Computed values

crystal, space group, theory, arithmetic mean of the Voigt and Reuss shear moduli [GPa], Young's modulus E in the Hill approximation [GPa], single-crystal elastic constant C11 [GPa], single-crystal elastic constant C12 [GPa], single-crystal elastic constant C13 [GPa], single-crystal elastic constant C33 [GPa]
SnSi4C3Ge2, R3m, SevenNet-0 (machine-learned potential), 42.69, 114.2, 169.5, 78.87, 88.06, 210.6